DFT results

W in place of one Mo atom in the top plane of the Mo(110) surface
functional: rev-vdW-DF2
z(W) − z(top atoms of clean surface): -0.01 Å
distance of W from the ideal lattice position: 0.01 Å
nearest-neighbor W–Mo distance: 2.64 Å
Bader charge on W: -0.16 e
maximum host-atom displacement: 0.01 Å

clean (110)-oriented NiAl surface, surface Ni atom (bonded to 6 Al and 4 Ni, and to O of the adsorbate; 0.1 Å below the adsorbate-free surface's top heavy atom) beside adsorbed atomic O, adsorbate coverage of 1.08 per nm²
functional: PBEsol ΔSCF on r2SCAN+rVV10 geometries
remark: its lab check passed, but had no case like this
Ni 2p3/2 core-electron binding energy (CEBE) from E$_{F}$ on a scale anchored to one measured line: 852.44 eV
Ni 2p3/2 core-level shift with respect to the substrate line: -0.43 eV

amorphous InGaZnO4 of low density (4.75 g/cm³), O atom (bonded to 2 In and 2 Zn at 2.00 to 2.15 Å), defect-free, quenched sample 6
functional: r2SCAN with semicore states
remark: such values missed their lab check; a learned potential made the glass
¹⁷O quadrupolar coupling constant C_Q: -2.78 MHz

the reaction HCHO* → HCO* + H* on Si-terminated NiSi2(111)
functional: RPBE//rev-vdW-DF2
remark: not checked against measurements
reaction energy E$_{rxn}$, non-interacting separate adsorbates: 0.60 eV

the reaction Co(tmeda)Cl2* + Al(CH3)2* → Co(tmeda)Cl* + Al(CH3)2Cl* on Al/Co-terminated CoAl(110), tmeda: tetramethylethylenediamine
functional: harmonic transition-state theory on rev-vdW-DF2
remark: this method missed its lab check on barriers; only an estimate, as no saddle converged
log10(k$_{f}$/s⁻¹) at 200 °C, per site at unit coverages: 9.5
log10(k$_{f}$/s⁻¹) at 300 °C, per site at unit coverages: 9.7
log10(k$_{f}$/s⁻¹) at 400 °C, per site at unit coverages: 9.8
log10 of the reverse rate constant in s⁻¹ at 300 °C, per site at unit coverages: 4.0

Nb-doped 2H-MoS$_{2}$ (P63/mmc, 12.5% of Mo sites substituted, 2.3×10²¹ cm⁻³), bulk layered host at its undoped r2SCAN+rVV10 lattice constants, regularly spaced neutral dopants, without spin-orbit effects
functional: r2SCAN on r2SCAN+rVV10 geometries
remark: not checked against measurements
VBM energy of the doped crystal relative to the pristine VBM, after alignment at the host cores: 0.229 eV
spectral weight retained by the valence band edge: 92 %
Nb character of the VBM: 9.5 %
E$_{C}$(doped) − E$_{C}$(undoped) with the host cores aligned: 0.099 eV
conduction-band-edge spectral weight after doping: 91 %
projection of the CBM state onto Nb: 1.6 %

ordered Hf$_{0.5}$Zr$_{0.5}$O$_{2}$ [Pc], Ti replacing Hf (Ti$_{\mathrm{Hf}}$), polar orthorhombic phase, Hf and Zr in alternate (001) planes, charge -2, spin 1, about C1 symmetry, nucleus: Hf with 7 O at 2.06 to 2.29 Å, 3.53 Å from the atom with the most spin
functional: r2SCAN on HSE06 geometries
remark: hardly checked against measurements for such a metal; the isotropic part lacks core polarization
Hf-177 isotropic HFCC: 2.82 MHz
¹⁷⁷Hf anisotropic hyperfine parameter b (A∥ = a + 2b): 0.12 MHz

AlCl3 adsorbed on hydroxylated m-HfO2(-111), 2.3 terminal + 2.3 bridging OH nm⁻², non-dissociative adsorption, θ = 0.76 nm⁻²
functional: r2SCAN+rVV10
remark: not checked against measurements; counts from the monomer, though the vapour can be largely dimers
E$_{ad}$ (negative values indicate attraction to the surface): -3.42 eV